Formula & Symmetry & Method & Heat of formation [eV per atom] \\
\hline
Ca1 Ni3 Zn2 & Cmmm & r²SCAN & -0.3 \\
Heusler Cu$_{2}$HfAl & - & BEEF-vdW & -0.3 \\